Computed values

formula & space group & system & method & remark & result \\
\hline
ScAsS (100) surface & P4/nmm & 7.3 Å slab & LDA & doubtful: it includes the strain energy of another functional's geometry & specific surface energy 0.95 J/m^2 \\
InBi (indium bismuthide) & Pmmn & (010) slab, 8.5 Å slab & r²SCAN & - & D(E) averaged from about 0.2 eV below to about 0.2 eV above E$_{F}$ 0.608 states/eV per atom \\
Nb$_{4}$Mn$_{5}$Al & P4/mmm & V$_{Nb}^{0}$ defect (14-fold site), cell size N$_{atoms}$ = 40 & GGA-PBEsol & - & mean radial displacement of the defect's first coordination shell (positive outward) -0.017 angstrom; max. displacement of host atoms 0.107 angstrom \\
HfVS$_{2}$Te$_{2}$ & P2/m & Sb$_{Te}$ defect, 1 out of 8 & rVV10 & - & D(E) averaged from about 0.4 eV below to about 0.4 eV above E$_{F}$ 0.631 states/eV per atom; spin polarization P close to the Fermi level 51.36 %; total magnetic moment per cell 5.069 μB; largest local spin magnetic moment μ$_{spin}$ 1.384 μB \\
YIrSi3 & I4mm & Ge substituting for Si (5-fold site), 1 in 15 & r²SCAN & - & substitution energy E$_{sub}$ 0.31 eV \\
Ta$_{2}$TiO$_{6}$ & P4$_{2}$/mnm & Ta$_{Ti}^{0}$ defect, cell size N$_{atoms}$ = 36 & r²SCAN & - & mean radial displacement of the defect's first coordination shell (positive outward) -0.079 angstrom; max. displacement of host atoms 0.267 angstrom \\
stannite silver zinc tin sulfide & - & Pb$_{Ag}$ defect, 1 out of 8 & HSE & - & calculated largest energy gap near the Fermi level 1.289 eV; calculated gap between the highest occupied and lowest unoccupied levels 0.000 eV \\
GaAlSb$_{2}$ & I$\bar{4}$2d & - & PET-OMAD-S+D3(BJ) (machine-learned potential) & - & mean atomic volume 27.9 Å3/atom \\